Calculated properties

| Compound | Symmetry | Case | Method | Remark | Result |
|---|---|---|---|---|---|
| β-Lu2Si2O7 | - | substitutional nitrogen on the oxygen site, crystallographic site 2c, frac. coords. [0, 0, 0.5] | r2SCAN with HSE06 band edges | - | E(+/0) - E_VBM 1.42 eV; E_CBM - E(+/0) 5.12 eV; E(0/-) - E_VBM 2.87 eV; E_CBM - E(0/-) 3.67 eV |
| PNF2 | Cmc21, orthorhombic | - | r2SCAN+rVV10 | - | enthalpy of formation -2.0 eV per atom |
| kawazulite (Bi2Te2Se) | - | substitutional europium on the bismuth site, in the growth environment that most promotes this defect | r2SCAN+rVV10 with HSE06 band edges | further charges may be stable | charge-state 0 formation energy (EF at the VB maximum) 0.69 eV; charge-state -1 formation energy (EF at the VB maximum) 0.97 eV; charge-state -2 formation energy (EF at the VB maximum) 2.19 eV |
| barium titanium sulfide Ba2TiS4 | Pnma, orthorhombic | substitutional lanthanum on the barium site, crystallographic site 4c, frac. coords. [0.02, 0.25, 0.17] | r2SCAN+rVV10 with HSE06 band edges | further charges may be stable | emission bandwidth at 300 K for hole capture by a center of charge 0 0.38 eV |
| chromium hafnium selenide CrHfSe4 | C2/m, monoclinic | - | r2SCAN+rVV10 | - | area-normalized exfoliation energy 19.1 meV Å⁻²; E_exf 71 meV atom⁻¹; exfoliation energy from a more stable stacking 21.8 meV Å⁻²; monolayer density of states at the Fermi level 0.38 per eV per atom; work function W of the 2D sheet 6.13 eV |
| Ba2ZnMoO6 | Fm-3m | interstitial H | r2SCAN with HSE06 band edges | further charges may be stable | emission bandwidth at 300 K for hole capture by a center of charge 0 0.61 eV |
| barium strontium oxide BaSr2O3 | Immm, orthorhombic | hydrogen in an interstitial position, in the growth environment that most promotes this defect | r2SCAN with HSE06 band edges | - | charge-state +1 formation energy (EF at the VB maximum) -1.03 eV; charge-state -1 formation energy (EF at the VB maximum) 4.56 eV |
| Zr6CoGa2 | P-62m | dilute Mn solute | DFT (r2SCAN) | it replaces Ga; with a chemical potential of -1.59 eV for the replaced atom | E_sol relative to the pure solute element 0.03 eV |
| sodium cadmium arsenide NaCdAs | Pnma, orthorhombic | substitutional oxygen on the arsenic site | hybrid DFT (HSE06) | - | E(+/0) - E_VBM 0.23 eV; E_CBM - E(+/0) 0.00 eV |
| intermetallic Y3Ag2Au(0 0 1) | P4/mmm, tetragonal | outermost layer Ag, subsurface Y and, on the other side, outermost layer Y, subsurface Au | DFT (r2SCAN) | - | average surface formation energy 1.22 J/m^2; directionally averaged mean tensile surface stress f 0.5 N/m |
| LiB6C | Amm2 | (120) surface, ending in LiB over 2 B, from the bulk band edges | DFT (r2SCAN) | - | ionization potential (IP) 5.3 eV |
| hexagonal delafossite CuScO2 | - | missing oxygen atom | hybrid DFT (HSE06) | further charges may be stable | E(2+/+) - E_VBM 0.57 eV; E_CBM - E(2+/+) 3.10 eV; E(+/0) - E_VBM 1.09 eV; E_CBM - E(+/0) 2.58 eV |